Compound, System, Method, Remark, Back-bond scission count per cell
restructured clean m-HfO2(001) after adsorption of 11.4 HBr molecules per nm², A = 1.05 nm² per surface cell, r2SCAN+rVV10, "a rebuilt layer, which a real surface needn't reach", 10
"H-covered Ge(100) at 4.7 H atoms/nm², starting from the clean p(2×2) buckled-dimer surface", A = 1.28 nm² per surface cell, r2SCAN+rVV10, -, 0.0
rearranged clean β-Ga2O3(010) + 0.7 adsorbed HBr per nm², A = 1.37 nm² per surface cell, r2SCAN+rVV10, -, 0.0
"fluorine-modified amorphous InGaZnO4 (bare starting surface, 3.4 substitutions/nm², each replacing one O with 2 F)", A = 1.16 nm² per surface cell, r2SCAN+rVV10, "a rebuilt layer, which a real surface needn't reach; one patch of a glass that a learned potential made", 3
"initially bare Si0.5Ge0.5(100), with buckled dimers (p(2×2)), after adsorbing 1.6 HCl per nm²", A = 1.23 nm² per surface cell, r2SCAN+rVV10, one random arrangement of the alloy, 0.0
"TiN(100), initially unterminated, after 2.8 N/nm² were exchanged for 3 F each", A = 0.71 nm² per surface cell, r2SCAN+rVV10, "a rebuilt layer, which a real surface needn't reach", 3
"Br-covered Si(100) at 3.4 Br atoms/nm², starting from the clean p(2×2) buckled-dimer surface", A = 1.18 nm² per surface cell, r2SCAN+rVV10, -, 0.0
"initially bare Ir(111), after adsorbing 5.2 I per nm²", 0.76 nm² cell, r2SCAN+rVV10, -, 0.0